Calculations on a neutral P vacancy defect (v_{P}) (next to 6 Ag and 3 Ca) in Ca₃Ag₃AsP₂ in P3 (simulation box of 27 atoms) with r2SCAN meta-GGA yield an average outward displacement of the defect's nearest neighbors of -0.074 Å and a largest displacement magnitude among host-lattice atoms of 0.102 Å.
Calculations on a neutral Zn vacancy (site 5 of 5) in MgZn5S4Te2 in P3m1 (36-atom cell) with DFT (PBEsol) yield an average outward displacement of the defect's nearest neighbors of 0.021 Å and a largest displacement magnitude among host-lattice atoms of 0.321 Å.
With r2SCAN meta-GGA, we obtain for a neutral Sc-on-In antisite (Sc_{In}) (site 2 of 2) in ScInN₂ (scandium indium nitride) in P2/m (simulation box of 24 atoms) an average outward displacement of the defect's nearest neighbors of -0.040 Å and a largest displacement magnitude among host-lattice atoms of 0.047 Å.
Calculations on a neutral Ga vacancy in InGaSe2 in P-3m1 (32-atom cell) with r2SCAN+D3(BJ) yield an average outward displacement of the defect's nearest neighbors of -0.536 Å and a largest displacement magnitude among host-lattice atoms of 1.137 Å.
With r2SCAN meta-GGA, we obtain for a neutral O vacancy in SbPbBiO6 in P312 (27-atom cell) an average outward displacement of the defect's nearest neighbors of 0.074 Å and a largest displacement magnitude among host-lattice atoms of 0.528 Å.
With DFT (PBEsol), we obtain for a neutral O vacancy defect (v_{O}) (site 2 of 9) in rhombohedral alite (Ca₃SiO₅) (simulation box of 27 atoms) an average outward displacement of the defect's nearest neighbors of -0.135 Å and a largest displacement magnitude among host-lattice atoms of 0.305 Å.
With DFT (PBE), we obtain for a neutral Ag vacancy (site 2 of 2) in SrAg4CdO4 in C2 (30-atom cell) an average outward displacement of the defect's nearest neighbors of -0.049 Å and a largest displacement magnitude among host-lattice atoms of 0.923 Å.
With PBE+D3(BJ), we obtain for a neutral S-on-vanadium antisite (S_{V}) in WVS₂Se₂ in P3m1 (simulation box of 24 atoms) an average outward displacement of the defect's nearest neighbors of 0.112 Å and a largest displacement magnitude among host-lattice atoms of 0.176 Å.
Calculations on a neutral Hf vacancy defect (v_{Hf}) in monoclinic HfO₂ (simulation box of 24 atoms) with DFT (PBE) yield an average outward displacement of the defect's nearest neighbors of 0.182 Å and a largest displacement magnitude among host-lattice atoms of 0.321 Å.
With DFT (PBEsol), we obtain for a neutral Sn vacancy defect (v_{Sn}) in MgSnN₂ (magnesium tin nitride) in P6̄m2 (simulation box of 32 atoms) an average outward displacement of the defect's nearest neighbors of 0.103 Å and a largest displacement magnitude among host-lattice atoms of 0.146 Å.
With DFT (PBEsol), we obtain for a neutral Nb vacancy defect (v_{Nb}) in ilmenite LiNbO₃ (simulation box of 40 atoms) an average outward displacement of the defect's nearest neighbors of 0.335 Å and a largest displacement magnitude among host-lattice atoms of 0.546 Å.
With DFT (PBE), we obtain for a neutral Na vacancy defect (v_{Na}) in antifluorite Na₂Te (simulation box of 24 atoms) an average outward displacement of the defect's nearest neighbors of 0.067 Å and a largest displacement magnitude among host-lattice atoms of 0.114 Å.
With DFT (PBEsol), we obtain for a neutral O vacancy in Co3O4 in Fd-3m (28-atom cell) an average outward displacement of the defect's nearest neighbors of -0.080 Å and a largest displacement magnitude among host-lattice atoms of 0.131 Å.
Calculations on a neutral N vacancy defect (v_{N}) in wurtzite BN (simulation box of 36 atoms) with DFT (PBEsol) yield an average outward displacement of the defect's nearest neighbors of 0.032 Å and a largest displacement magnitude among host-lattice atoms of 0.091 Å.
Calculations on a neutral Al-on-Sb antisite (next to 1 Al and 3 Ga) in Ga2AlPSb2 in P3m1 (24-atom cell) with r2SCAN meta-GGA yield an average outward displacement of the defect's nearest neighbors of -0.074 Å and a largest displacement magnitude among host-lattice atoms of 0.116 Å.
With r2SCAN meta-GGA, we obtain for a neutral O vacancy defect (v_{O}) in cubic perovskite BaMoO₃ in Pm3̄m (simulation box of 40 atoms) (remark: doubtful: the cell's symmetry or starting geometry may have kept it from a lower structure) an average outward displacement of the defect's nearest neighbors of 0.020 Å and a largest displacement magnitude among host-lattice atoms of 0.033 Å.
With DFT-LDA, we obtain for a neutral Si-on-Ge antisite (Si_{Ge}) (site 1 of 3) in Ge₃Si in P1̄ (simulation box of 32 atoms) an average outward displacement of the defect's nearest neighbors of -0.038 Å and a largest displacement magnitude among host-lattice atoms of 0.038 Å.
With r2SCAN meta-GGA, we obtain for a neutral S vacancy (site 1 of 3) in Pb3S2Se in P-1 (36-atom cell) an average outward displacement of the defect's nearest neighbors of -0.060 Å and a largest displacement magnitude among host-lattice atoms of 0.119 Å.
With DFT (PBEsol), we obtain for a neutral Mn vacancy defect (v_{Mn}) in MnFe₆Co intermetallic in Amm2 (simulation box of 32 atoms) an average outward displacement of the defect's nearest neighbors of -0.054 Å and a largest displacement magnitude among host-lattice atoms of 0.084 Å.
Calculations on a neutral Ga vacancy (next to 4 Sb) in Ga3AsSb2 in P3m1 (24-atom cell) with DFT (PBE) yield an average outward displacement of the defect's nearest neighbors of -0.334 Å and a largest displacement magnitude among host-lattice atoms of 0.354 Å.
With DFT (PBEsol), we obtain for a neutral Sb vacancy defect (v_{Sb}) in In₃As₂Sb in P3m1 (simulation box of 24 atoms) an average outward displacement of the defect's nearest neighbors of -0.240 Å and a largest displacement magnitude among host-lattice atoms of 0.469 Å.
Calculations on a neutral S vacancy defect (v_{S}) (site 3 of 3) in Na₂Cu₄S₃ (sodium copper sulfide) in C2/m (simulation box of 36 atoms) with r2SCAN meta-GGA yield an average outward displacement of the defect's nearest neighbors of -0.052 Å and a largest displacement magnitude among host-lattice atoms of 0.256 Å.
With DFT (PBE), we obtain for a neutral Ca vacancy defect (v_{Ca}) in cubic CaF₂ (simulation box of 24 atoms) an average outward displacement of the defect's nearest neighbors of 0.167 Å and a largest displacement magnitude among host-lattice atoms of 0.167 Å.
With DFT (PBEsol), we obtain for a neutral Ti-on-Al antisite (Ti_{Al}) in TiRuIrAl intermetallic in P4mm (simulation box of 32 atoms) an average outward displacement of the defect's nearest neighbors of 0.007 Å and a largest displacement magnitude among host-lattice atoms of 0.058 Å.